Formula; Symmetry; Functional; εs
lead bismuth telluride (Pb3Bi2Te6); C2/m, No. 12; r2SCAN+rVV10; 281.5
gallium protactinium nitride (GaPa3N6); Cmc21, No. 36; r2SCANh; 33.9